Simulation summary

| formula | symmetry | case | method | remark | DOS within ~0.2 eV of EF [states/eV per atom] |
|---|---|---|---|---|---|
| Pt2Si3 | P63/mmc | (0001) surface, 6.0 Å film | PW91 | doubtful | 0.327 |